* Si (Fd-3m), Be_Si at the 30° Shockley partial, Burgers vector 1/6⟨112⟩, line along ⟨110⟩, glide plane (111), core structure: glide set, with its core atoms paired along the line, one defect per 15.4 Å of line: HSE06 on r2SCAN geometries (remark: the same calculation in r2SCAN missed its lab check) segregation energy to the dislocation with E_F at VBM + 0.16 eV, sign chosen so that positive means attraction 0.87 eV, segregation energy to the dislocation with E_F at VBM + 1.11 eV, sign chosen so that positive means attraction 0.21 eV
* SiC (F-43m), P_C at the Si core of the 90° Shockley partial dislocation, Burgers vector 1/6⟨112⟩, line along ⟨110⟩, glide plane (111), core structure: glide set, with the double-period reconstruction, one defect per 12.3 Å of line: r2SCAN (remark: this method missed its lab check in Si) defect–dislocation binding energy for q = +1, positive for attraction 1.60 eV
* GaAs (F-43m), Ge on As's site at the Ga core of the 90° Shockley partial, Burgers vector 1/6⟨112⟩, line along ⟨110⟩, glide plane (111), core structure: glide set, with the double-period reconstruction, one defect per 16.0 Å of line: HSE06 on r2SCAN geometries (remark: the same calculation in r2SCAN missed its lab check in Si; includes the potential of a charged line, which depends on the cell) E_b to the dislocation (E_b > 0 attractive), E_F at midgap, q_core = +1, q_bulk = -1 0.27 eV, defect–dislocation binding energy for q = -1, positive for attraction 0.10 eV
* InP (F-43m), Mn on In's site at the P core of the perfect 60° dislocation, Burgers vector 1/2⟨110⟩, line along ⟨110⟩, glide plane (111), core structure: glide set, with a 5/7 ring and a single period, one defect per 16.7 Å of line: r2SCAN (remark: this method missed its lab check in Si; the core shifts or is rebuilt, so it depends on the defects' spacing; includes the potential of a charged line, which depends on the cell) segregation energy to the dislocation with E_F at VBM + 0.53 eV, sign chosen so that positive means attraction 0.59 eV, segregation energy to the dislocation with E_F at VBM + 0.89 eV, sign chosen so that positive means attraction 0.19 eV